Simulation summary

HSE predicts that rhombohedral Na<sub>4</sub>Np<sub>3</sub>PuTe<sub>8</sub> (R-3m, no. 166) has a theoretical band gap of 1.26 eV. r²SCAN gives monoclinic RbCrP<sub>2</sub>O<sub>5</sub>S<sub>2</sub> (C2, no. 5) an electric field gradient V<sub>zz</sub> at Rb of -1.12 ×10²¹ V/m², an asymmetry parameter η of the Rb EFG tensor of 0.96, an absolute value of the nuclear quadrupole coupling constant of rubidium of 3.61 MHz, a frequency of the uppermost Rb NQR line of 2.06 MHz, an electric field gradient V<sub>zz</sub> at Cr of 2.59 ×10²¹ V/m² and an asymmetry parameter η of the Cr EFG tensor of 0.12. r²SCAN predicts that hexagonal Y<sub>4</sub>InC<sub>2</sub>S (P-6m2, no. 187) has a Re(ε) at 633 nm of 3.9 and an optical dielectric constant (imaginary part, 633 nm) of 9.0. HSE gives NpHCl5 (C2/c) a theoretical E<sub>g</sub>^dir of 3.10 eV. r²SCAN predicts that orthorhombic Nb<sub>4</sub>Mo<sub>3</sub>Re (Pmmm, no. 47) has an intensity reflection coefficient at 450 nm of 55 %, an intensity reflection coefficient at 550 nm of 53 %, an intensity reflection coefficient at 633 nm of 56 % and an intensity reflection coefficient at 650 nm of 57 %. r²SCAN predicts that SrCa7 (Fm-3m) has a bulk modulus B of 17 GPa. r²SCAN+rVV10 gives orthorhombic C<sub>8</sub>H<sub>12</sub>N<sub>2</sub>NiO<sub>4</sub>S (Pmc2<sub>1</sub>, no. 26) a formation energy from the elements of -0.42 eV atom⁻¹. r²SCAN predicts that monoclinic Zr<sub>3</sub>CS<sub>3</sub> (P2<sub>1</sub>/m, no. 11) has a Re(ε) at 633 nm of 5.7 and an optical dielectric constant (imaginary part, 633 nm) of 7.1. r²SCAN predicts that orthorhombic BaPt<sub>2</sub>Ge<sub>2</sub> (Cmcm, no. 63) has a formation energy from the elements of -0.83 eV atom⁻¹. r²SCAN gives tetragonal BaAgAuGe<sub>2</sub> (I-4m2, no. 119) a C<sub>11</sub> of 117 GPa, a C<sub>12</sub> of 33.7 GPa, a C<sub>13</sub> of 52.9 GPa, a C<sub>33</sub> of 109 GPa, a C<sub>44</sub> of 43.1 GPa and a C<sub>66</sub> of 25.3 GPa. r²SCAN+rVV10 predicts that monoclinic K<sub>3</sub>TmY<sub>2</sub>S<sub>6</sub> (C2/m, no. 12) has an occupation n_3p per K atom of 6.0, an occupied K 3p band center relative to the valence band maximum of -12.74 eV, an occupation n_5d per Tm atom of 1.8, an occupation n_4d per Y atom of 1.7, an occupation n_3p per S atom of 4.9 and an occupied S 3p band center relative to the valence band maximum of -1.47 eV. r²SCAN+U predicts that monoclinic CaCuMgF<sub>6</sub> (C2/c, no. 15) has an occupation n_3d per Cu atom of 9.1, an occupied Cu 3d band center relative to the valence band maximum of -3.02 eV, an occupation n_2p per F atom of 5.8 and an occupied F 2p band center relative to the valence band maximum of -2.99 eV. r²SCAN predicts that rhombohedral FePd<sub>2</sub>Ag (R3m, no. 160) has an absorptive part ε<sub>2</sub> of the interband dielectric function averaged from 800 to 2500 nm of 25. HSE predicts that tetragonal Ag<sub>2</sub>FeF<sub>6</sub> (P4<sub>2</sub>/mnm, no. 136) has a theoretical E<sub>g</sub> (one spin channel) of 4.13 eV. r²SCAN+rVV10 predicts that Cs5SbSe4Cl2 (Amm2) has an absolute value of the nuclear quadrupole coupling constant of chlorine of 2.16 MHz and a frequency of the uppermost Cl NQR line of 1.13 MHz. r²SCAN+rVV10 gives triclinic C<sub>16</sub>H<sub>4</sub>N<sub>4</sub>Cl<sub>4</sub> (P-1, no. 2) a bulk modulus B of 15 GPa. r²SCAN with spin–orbit coupling predicts that monoclinic C<sub>36</sub>H<sub>38</sub>N<sub>4</sub>O<sub>2</sub> (C2, no. 5) has a SOC-corrected r2SCAN band gap of 2.75 eV. r²SCAN gives hexagonal Y<sub>2</sub>AgAuO<sub>4</sub> (P-6m2, no. 187) a m<sub>n</sub>* parallel to the (001) plane of 1.3 m0 and an electron mass parallel to the c-axis of 0.56 m0. r²SCAN gives tetragonal BaPd<sub>4</sub>Si<sub>4</sub> (I4/m, no. 87) an unscreened plasma frequency of 1.82 eV, a root-mean-square Fermi velocity of 3.73 ×10⁵ m/s, a bulk resistivity × electron mean free path of 68.0 ×10⁻¹⁶ Ω m², a ħω_p,min of 1.53 eV, a ħω_p (max) of 2.30 eV and a resistivity scaling figure of merit ρλ for the best axis of 45.8 ×10⁻¹⁶ Ω m². r²SCAN predicts that tetragonal Sr<sub>4</sub>YIn<sub>5</sub> (P4/mmm, no. 123) has a DOS(E<sub>F</sub>) of 0.49 per eV per atom. r²SCAN gives orthorhombic Nb<sub>5</sub>Pt<sub>3</sub> (Cmmm, no. 65) (remark: metallic, and in good metals electrons carry most of the heat) a K/μ of 3.29, a longitudinal acoustic velocity of 4.90 km/s, a transverse sound velocity of 2.28 km/s, an average acoustic velocity of 2.57 km/s, a Debye characteristic temperature of 298 K and a lower limit of lattice thermal conductivity of 0.80 W/m·K. r²SCAN predicts that V3MoCr2 (P4/mmm) has a bulk modulus B of 153 GPa. r²SCAN shifted to the HSE06 gap with spin–orbit coupling gives monoclinic PbHfBr<sub>6</sub> (C2/m, no. 12) a static refractive index n(0) of 2.15, an electronic dielectric constant of 4.63, a n at 589 nm of 2.28, a long-wavelength birefringence of 0.178, a double refraction for 589 nm light of 0.247 and an Abbe's number of 11. r²SCAN predicts that tetragonal SrSnS<sub>2</sub>F (P4/nmm, no. 129) has an electric field gradient V<sub>zz</sub> at Sr of 1.51 ×10²¹ V/m², an asymmetry parameter η of the Sr EFG tensor of 0.00, an absolute value of the nuclear quadrupole coupling constant of strontium of 11.1 MHz, a frequency of the uppermost Sr NQR line of 1.85 MHz, an electric field gradient V<sub>zz</sub> at Sn of -19.3 ×10²¹ V/m² and an asymmetry parameter η of the Sn EFG tensor of 0.00. r²SCAN+U predicts that triclinic Cu<sub>2</sub>Mn<sub>3</sub>Ti(PO<sub>4</sub>)<sub>6</sub> (P1, no. 1) has a C<sub>44</sub> of 51.0 GPa, a C<sub>55</sub> of 48.7 GPa, a C<sub>66</sub> of 43.5 GPa, a C<sub>14</sub> of 11.6 GPa, a C<sub>15</sub> of -3.3 GPa and a C<sub>16</sub> of 2.4 GPa. r²SCAN+rVV10 gives trigonal CsSrTmBr<sub>6</sub> (P312, no. 149) (remark: 4f levels left out) a distance to the convex hull of 53 meV/atom and a mass per unit volume of 3.88 g/cm^3. r²SCAN predicts that LiYOTe (P4/nmm) has a formation energy from the elements of -2.44 eV atom⁻¹. r²SCAN+rVV10 gives trigonal Ca<sub>3</sub>TeS<sub>2</sub> (P-3m1, no. 164) a hole eff. mass (ab plane) of 0.60 m0 and a hole eff. mass (c direction) of 3.9 m0. r²SCAN+rVV10 gives LiYBr4 (P2/m) an electron effective mass m* (in-plane) of 0.82 m0, an n-type DOS effective mass of 2.0 m0, an effective DOS N<sub>c</sub> (T = 300 K) of 6.8e+19 cm⁻³, an energy offset of the second conduction band from the first of 1.40 eV, an effective mass of holes of 1.7 m0 and an in-plane hole effective mass of 3.2 m0. r²SCAN shifted to the HSE06 gap predicts that orthorhombic PbAl<sub>4</sub>O<sub>7</sub> (Pmn2<sub>1</sub>, no. 31) has a static refractive index n(0) of 1.73, an electronic dielectric constant of 2.99, a n at 589 nm of 1.76, a long-wavelength birefringence of 0.017, a double refraction for 589 nm light of 0.018 and an Abbe's number of 39. r²SCAN+rVV10 predicts that monoclinic YSb<sub>3</sub>Te<sub>6</sub> (P2<sub>1</sub>/m, no. 11) has a closest Sb–Te contact distance of 2.86 angstrom and a closest Y–Te contact distance of 3.14 angstrom. r²SCAN gives Sc2Te2S2O13 (P-1) a C<sub>45</sub> of -2.6 GPa, a C<sub>46</sub> of 0.3 GPa and a C<sub>56</sub> of 2.4 GPa.